{"compound": "C8H6O4S2W", "space_group": "P-1, No. 2", "system": "P = 3 GPa", "method": "rev-vdW-DF2", "conduction-band effective mass [mₑ]": 3.02}
{"compound": "C7H4F2Se", "space_group": "P2_1/m, No. 11", "method": "r2SCAN+D3(BJ)", "density [g/cm3]": 1.811, "average distance from each atom to its closest neighbor [Å]": 1.234, "unit-cell parameter a [Å]": 4.076, "lattice parameter b [Å]": 12.78, "c-axis length [Å]": 7.250, "β (conventional cell) [°]": 95.03}